[DFT-r2SCAN] VHf₂TiO₈ [C222, No. 21], (100)-plane biaxial strain: +1%: magnetic moment per atom = 0.1 μ_B/atom
[r²SCAN+D3(BJ)] dimorphite (As₄S₃), 2 GPa: calculated band gap = 1.8 eV
[DFT (LDA)] AuOsSc₂ [P4/mmm, No. 123]: D(E) averaged from about 0.2 eV below to about 0.2 eV above EF = 0.467 states/eV per atom, average Fermi velocity = 5.791 10⁵ m/s
[DFT-PBEsol] Cd₂Pd₅Cu [I4/mmm, No. 139]: D(E) averaged from about 0.2 eV below to about 0.2 eV above EF = 0.620 states/eV per atom